r2SCAN+rVV10 run on a-Ba-Al-Si-O (cation ratio Ba:Al:Si = 39:35:26) (remark: a learned potential made the glass) finished: density ρ = 4.006 g/cm³, modulus of elasticity in tension = 60.086 GPa, ⟨CN_cation⟩ = 5.382, mean bond distance = 2.297 Å, formation energy per atom (E_form) = -3.227 eV per atom